First-principles data

Crystal & Symmetry & Case & Theory & Remark & Unstable stacking fault energy γ$_{usf}$ with relaxation only normal to the slip plane [mJ/m²] & u$_{max}$/u$_{slip}$ on the γ-line, with relaxation only perpendicular to the slip plane \\
\hline
cubic rhodium aluminide & Pm-3m & slip by 1/2[1-11] on the (110) plane, 2% biaxial tensile strain in the plane & r2SCAN & not checked against measurements; the energy rises all the way to the end & 1439 & 1 \\